crystal & symmetry & case & functional & remark & result \\
\hline
the aqueous cleavage of the Si-O bond of Si(OSiH3)2Cl-OSiH3 (a cluster model of SiO2) by HF with H3O⁺ & - & 3 further explicit waters, etchant at 1 mol/L, its parts already together, associative path & ωB97M-V/SMD//B3LYP-D4 & this method missed its lab check & Gibbs free energy barrier at 25 °C (largest rise from the reactants or any preceding minimum) 68.7 kJ mol⁻¹; log10 of the Eyring rate constant per bond (s⁻¹) at 25 °C and 1 M preassociated etchant 0.8 \\
MoO(OH)N adsorbed on Mo/N-terminated β-Mo2N(001) & - & - & rev-vdW-DF2 & this method missed its lab check & ΔE$_{f}$ [Mo(s), NH$_{3}$(g), H$_{2}$O(g), H$_{2}$(g) reference] -2.08 eV \\
C & Fd-3m & interstitial Ar & G0W0@r2SCAN + r2SCAN relaxation energies & the carriers may be the host's own; a lower state may be missing; an unsure finite-size correction; the host's gap may be too narrow; not converged with the cell's size; not checked against measurements & double donor level (+2/+1) above E$_{v}$ 1.10 eV \\
gas-phase dissociative ionization e⁻ + HfCp(NH2) → Hf(NH2) + Cp⁺ + 2 e⁻ & - & - & B2GP-PLYP-D3(BJ)//ωB97X-D3(BJ) & not checked against measurements & thermochemical reaction threshold ΔE(0 K) 12.61 eV \\
ZrN & Fm$\bar{3}$m & 1/2[1$\bar{1}$0](111) slip & DFT-r2SCAN & - & magnitude of the slip displacement vector 3.243 angstrom \\
non-crystalline SiO$_{2}$ with 4.1 surface OH groups per square nanometer & - & (1,3-cyclohexadiene)(p-cymene)ruthenium adsorbed on a full inhibitor layer of bis(dimethylamino)dimethylsilane (bound by SiMe2(NMe2)2 + H* → SiC4H12N* + C2H7N; 2.1 per nm²), 1.45 nm² of surface per supercell & rev-vdW-DF2//r2SCAN+rVV10 & not checked against measurements; one patch of a glass that a learned potential made; the slab has a lower form & energy of molecular adsorption, with negative values meaning bound -0.73 eV \\
aqueous conversion of [Sr(HPO4)(H2O)7] (square antiprismatic, singlet, ligand bound by 1 phosphoryl O, protonated at phosphoryl O) to [Sr(HPO4)(H2O)6] (pentagonal bipyramidal, singlet, ligand bound by 1 phosphoryl O, protonated at phosphoryl O) & - & balanced by liquid water; ligand, in any protonation state: phosphate & LC-ωPBE-D3(BJ)/SMD//B3LYP-D4 with no outer waters & not checked against measurements & standard Gibbs free energy change at 25 °C 4.8 kJ mol⁻¹ \\
N-doped SiGe (F-43m, 3.7×10²⁰ cm⁻³, 1.56% of Si sites substituted) & - & ordered alloy phase, periodic dopants in the neutral charge state, undoped r2SCAN lattice vectors, spin-orbit effects omitted & TASK on r2SCAN geometries & not checked against measurements & calculated intrinsic band gap of the host material 1.106 eV \\